DFT results

Task: estimate the optB88-vdW on rev-vdW-DF2 geometries result for an ordered monolayer of the thiol C11H25NS (R-SH → RS* + ½ H2, R = 11-aminoundecyl) on bare NiAl(110) (3.46 molecules per nm², 2 per cell) (remark: not checked against measurements; noisy by about 0.05 eV).
Answer: work function of the uncoated surface 4.90 eV

Q: What does r2SCAN+rVV10 give for the band of the rock of CH3 bonded to Si (mixed with the antisymmetric Si-C stretch of CH3 bonded to Si; the 2nd highest in wavenumber of 3 such; 2 modes per cell) at the reacting site after the step Ge-H* + SiMe3(NMe2) → Ge-SiMe3* + HNMe2 on H-passivated Ge(111) surface with one H bonded to each top-layer Ge (1.2 nm² cell) (remark: the product may have lower forms)?
A: The share of the named motion in the band is 49 %.

Q: What does RPBE//r2SCAN+rVV10 give for the reaction HCl(g) → Cl(surface) + 1/2 H2(g) on initially bare Co(0001), after adsorbing 1.6 Cl per nm² (0.63 nm² cell) (remark: r2SCAN+rVV10 missed its lab check)?
A: The mean reaction energy (from zero up to this coverage) is -0.99 eV.

Task: estimate the r2SCAN ΔSCF result for the Sb vacancy (VSb) in gallium(III) antimonide (GaSb) (charge -1, atom: Ga with 3 Sb at 2.71 to 2.96 Å and 1 Ga at 2.84 Å, 2.1 Å from the defect) (remark: such values missed their lab check, which had only other elements; metastable, as the same atoms form a lower defect; one k-point can split like atoms by about 0.3 eV; less sure, as charge may have moved towards the hole).
Answer: core-level Ga 2p binding-energy shift (relative to the perfect crystal) -0.29 eV and final-state (screening) part of the Ga 2p shift (relative to the perfect crystal) -0.09 eV

Task: estimate the ωB97M-V/SMD//B3LYP-D4 result for the Si-N bond-breaking reaction in wet etching of silicon nitride by aqueous H3PO4 plus H3O⁺ (cluster model Si(OH)2F-NHSiH3) (3 further explicit waters, etchant at 1 mol/L, its parts already together, associative path) (remark: this method missed its lab check; ωB97M-V's Si-N barriers are far below those from measured etch rates).
Answer: gas-phase electronic part of the Gibbs energy barrier at 25 °C -77.9 kJ/mol, continuum solvation part of the Gibbs energy barrier at 25 °C 28.5 kJ/mol, zero-point part of the Gibbs energy barrier at 25 °C 19.0 kJ/mol, thermal enthalpy part of the Gibbs energy barrier at 25 °C -2.7 kJ/mol and entropic (-TΔS) part of the Gibbs energy barrier at 25 °C 61.3 kJ/mol

Task: estimate the r²SCAN result for N on O's site next to Sn on Hf's site in monoclinic HfO2 (space group P21/c) (charge +1, on the O site with 3 Hf at 2.04 to 2.14 Å).
Answer: Bader charge of Hf (one atom 3.7 Å from the defect's centre) 2.65 e, Bader charge of O (one atom 4.0 Å from the defect's centre) -1.35 e, Bader charge of O (one atom 4.4 Å from the defect's centre) -1.34 e and Bader charge of O (one atom 4.9 Å from the defect's centre) -1.31 e

Task: estimate the harmonic transition-state theory on RPBE//rev-vdW-DF2 result for the elementary step Ir(acac)3* → Ir(CH3C(O)CC(CH3)O)(acac)2* + H* on Ir(211) with 5.5 CH3 nm⁻² preadsorbed (1.82 nm² cell, acac: acetylacetonate) (remark: may be too fast, as any rise to the separated fragments isn't counted; the reactant is unbound in this method, so this means little).
Answer: log10 of the forward rate constant in s⁻¹ (200 °C) 5.3, log10 of the forward rate constant in s⁻¹ (300 °C) 6.7 and log10 of the forward rate constant in s⁻¹ (400 °C) 7.7

Q: What does transition-state theory on HSE06-D3(BJ)//r2SCAN+rVV10 give for the ligand transfer F* + SiCl4 → Cl* + SiFCl3, which hands Cl to a top Zr atom (originally bonded to 6 F; already with 2 Cl in place of as many F) on β-ZrF4(100) surface (1.54 nm² cell) (remark: r2SCAN+rVV10 missed its lab check on barriers)?
A: The log10 of the rate of crossing the barrier in s⁻¹ (from the gas at 1 Torr, per free site, 150 °C) is -12.5, the log10 of the rate of crossing the barrier in s⁻¹ (from the gas at 1 Torr, per free site, 250 °C) is -10.0, the log10 of the rate of crossing the barrier in s⁻¹ (from the gas at 1 Torr, per free site, 350 °C) is -8.2, the log10 of the rate constant of crossing the barrier in s⁻¹ (from the adsorbed state, 150 °C) is -7.9, the log10 of the rate constant of crossing the barrier in s⁻¹ (from the adsorbed state, 250 °C) is -4.1 and the log10 of the rate constant of crossing the barrier in s⁻¹ (from the adsorbed state, 350 °C) is -1.5.

Q: What does HSE06 give for the Zn-B pair (ZnGa–BGa) in gallium(III) nitride (GaN) (charge 0, spin 1/2, about C1 symmetry, nucleus: Ga with 4 N at 1.89 to 1.95 Å, 1.94 Å from the atom with the most spin) (remark: the isotropic part lacks core polarization)?
A: The principal ⁶⁹Ga hyperfine value (smallest in size) is -94.3 MHz, the principal ⁶⁹Ga hyperfine value (middle in size) is -95.9 MHz and the principal ⁶⁹Ga hyperfine value (largest in size) is -97.0 MHz.

Task: estimate the r²SCAN result for InSb (F-43m) with Si on 3.12% of the In sites (4.5×10²⁰ cm⁻³) (periodic array of neutral dopants, at the undoped r2SCAN+rVV10 lattice, no spin-orbit coupling) (remark: not checked against measurements).
Answer: Fermi level above the conduction band edge (undoped host with as many electrons in rigid bands) 0.942 eV and density of states at the Fermi level (undoped host with as many electrons in rigid bands) 2.6e+21 per eV per cm³

Task: estimate the transition-state theory on rev-vdW-DF2//r2SCAN+rVV10 result for the etch step H2O2(g) → H2O (near the surface, with no covalent bond to it) + O (on the site's neighbour Si and a further Ge), with the surface's Si-Ge parted (the first reaction of H2O2 near the Si-Si back bond of (*Ge)(*GeH)(*Si)SiH) on Si0.5Ge0.5(100)(2×1) with two H per dimer (one on each atom) (near the site: one Si that starts bonded to Si at 2.36, Si at 2.36, Si at 2.39 and Ge at 2.41 Å, 1.22 nm² cell) (remark: r2SCAN+rVV10 missed its lab check on barriers; another bond may react more easily; one random arrangement of the alloy).
Answer: log10 of the rate of crossing the barrier in s⁻¹ (from the gas at 1 Torr, per free site, 25 °C) -1.3, log10 of the rate of crossing the barrier in s⁻¹ (from the gas at 1 Torr, per free site, 250 °C) 0.5, log10 of the rate of crossing the barrier in s⁻¹ (from the gas at 1 Torr, per free site, 600 °C) 1.7, log10 of the rate constant of crossing the barrier in s⁻¹ (from the adsorbed state, 25 °C) 4.6, log10 of the rate constant of crossing the barrier in s⁻¹ (from the adsorbed state, 250 °C) 8.0 and log10 of the rate constant of crossing the barrier in s⁻¹ (from the adsorbed state, 600 °C) 9.9

Task: estimate the HSE06 ΔSCF on r2SCAN+rVV10 geometries result for a C atom (bonded to 3 H and In; one of 2 alike) of intact adsorbed InMe2(OiPr) on silanol-terminated SiO2 (α-cristobalite, (101) face) with 4.9 single ≡Si–OH sites per nm² (coverage 0.61 per nm²) (remark: its lab check passed, but had no case like this; at best metastable, as a reacted form is lower).
Answer: core-level C 1s binding energy (from the vacuum level of the adsorbate-free surface, calibrated to one measured line) 289.37 eV